LaTeCl in No. 62 was studied in r²SCAN+rVV10, where its stiffness coefficient c11 equals 99.3 GPa, its stiffness coefficient c12 equals 49.9 GPa, its stiffness coefficient c13 equals 39.6 GPa, its stiffness coefficient c22 equals 96.6 GPa, its stiffness coefficient c23 equals 45.3 GPa and its stiffness coefficient c33 equals 93.7 GPa.
HfRh4Zn3 in No. 123 was studied in r2SCAN, where its average Bader volume of Hf equals 11.8 Å³, its average Bader volume of Rh equals 17.1 Å³ and its average Bader volume of Zn equals 11.0 Å³.
Within r2SCAN, ScZr3Mo8 in No. 160 is found to have a Sc-site V_zz of 0.04 ×10²¹ V/m², an EFG asymmetry parameter η at the Sc site of 0.00, a magnitude of C_Q(Sc) of 0.237 MHz and a highest nuclear quadrupole resonance frequency of scandium of 0.051 MHz.
Mn2Cu3Ge in No. 194 was studied in r2SCAN (remark: metallic, and in good metals electrons carry most of the heat), where its Pugh ratio (K/G) equals 1.82, its longitudinal sound velocity equals 5.24 km/s, its transverse wave speed c_T equals 2.95 km/s, its average acoustic velocity equals 3.29 km/s, its θ_D equals 412 K and its minimum lattice thermal conductivity κ_min equals 1.1 W/m-K.
Within r²SCAN+rVV10, LiAgHfTe3 in P21/m is found to have an average Bader volume of Li of 4.6 Å³, an average Bader volume of Ag of 20.5 Å³, an average Bader volume of Hf of 15.0 Å³ and an average Bader volume of Te of 40.1 Å³.
Within r2SCAN, TiCoNiSn in No. 216 is found to have a largest local spin moment inside an integration sphere of 1.45 μ_B.
Within r2SCAN, Co21Ga2B6 in No. 225 is found to have a minimum Co–B interatomic distance of 2.05 Å, a distance between nearest cobalt atoms of 2.34 Å and a minimum Co–Ga interatomic distance of 2.37 Å.
Within r2SCAN, Ir2SnSi in No. 59 is found to have an average Bader volume of Ir of 20.6 Å³, an average Bader volume of Sn of 17.5 Å³ and an average Bader volume of Si of 8.4 Å³.